DFT results

CuNiHf₄ [P4/mmm]
functional: DFT (r2SCAN)
magnetic moment: 0.00 μB per atom